First-principles data

* Rb2SbSeCl5 (No. 107): vdW-DF3-opt1 E_f -1.32 eV per atom
* MgScPt4Si2 (Amm2): LAK (remark: doubtful: it includes the strain energy of another functional's geometry) E_f -0.97 eV per atom
* Ag4AlGa3Se8 (No. 5): SCAN (remark: doubtful: it includes the strain energy of another functional's geometry) E_f -0.53 eV per atom
* ZrPd5In (No. 123): HSE06 E_f -0.83 eV per atom
* Sn3Se4 (No. 55): PBEsol E_f -0.39 eV per atom
* TiFeNiZn (No. 216): PBEsol E_f -0.31 eV per atom
* LiScPdNi (F-43m): PBEsol E_f -0.43 eV per atom
* Sc4AgNi2Zn (No. 166): r2SCAN+rVV10 E_f -0.37 eV per atom
* Sc4Sb3Se (No. 25): r2SCAN E_f -1.29 eV per atom
* K2Ag3Br5 (No. 12): r2SCAN E_f -1.15 eV per atom
* HfTiFe4 (P-3m1): r2SCAN (remark: doubtful) E_f -0.23 eV per atom
* Ba2MnB2O6 (No. 166): OFR2 (remark: not the ground state; doubtful: it includes the strain energy of another functional's geometry) E_f -2.59 eV per atom
* LiZrIrSn (No. 215): PET-OMAD-S (machine-learned potential) E_f -0.53 eV per atom
* InGa3AsP3 (Amm2): PET-OMat-S (machine-learned potential) E_f -0.31 eV per atom
* Zn2SnSiAs4 (No. 121): LDA (remark: doubtful: it includes the strain energy of another functional's geometry) E_f -0.15 eV per atom
* PtTi (C2/m): r2SCAN E_f -0.91 eV per atom
* H4GeNI3 (No. 146): SevenNet-0+D3(BJ) (machine-learned potential) (remark: doubtful: it relaxed to a cell whose proportions differ from the given one's by over 8%) E_f -0.62 eV per atom
* Ni2Pd2Au3In2 (P-1), P-1 order with 57% unlike pairs: r2SCAN+rVV10 (remark: doubtful: it includes the strain energy of another functional's geometry) E_f -0.20 eV per atom
* LiGaSe2 (No. 129), Pccm atomic arrangement with 0% mixed pairs: PET-OMat-S (machine-learned potential) (remark: doubtful: it includes the strain energy of another functional's geometry) E_f -0.50 eV per atom
* Sc4ZrAg (No. 123): r2SCAN+SOC E_f -0.06 eV per atom
* In4AlAs4Sb (No. 44): SevenNet-l3i5 (machine-learned potential) E_f -0.25 eV per atom
* Co3CuAl4 (No. 10): PBEsol E_f -0.42 eV per atom
* SrLa2TiO6 (No. 148): r2SCAN E_f -3.52 eV per atom
* Sc4AgGa2In (No. 166): PET-OMat-S (machine-learned potential) E_f -0.47 eV per atom
* P2S3 (P21/c): HSE06+D3(BJ) (remark: doubtful: it includes the strain energy of another functional's geometry) E_f -0.26 eV per atom; vs measured: P2S3 (phase not stated): formation enthalpy -19.2 kcal/mol (298 K)
* VSTe (No. 10): r2SCAN+rVV10 E_f -0.78 eV per atom
* Zr2FeIr2CoAl2 (No. 115): PBEsol E_f -0.70 eV per atom
* Zn2In3MnS8 (No. 166): LDA (remark: doubtful) E_f -0.68 eV per atom
* CuAlTe2 (Pmn21): AM05 (remark: doubtful: it includes the strain energy of another functional's geometry) E_f -0.20 eV per atom
* Mg5In (Amm2): PET-OMAD-S (machine-learned potential) E_f -0.05 eV per atom
* TlGeSbBr6 (No. 149): HSE06 E_f -0.74 eV per atom
* Li4CuBr5 (No. 160): PBEsol E_f -1.39 eV per atom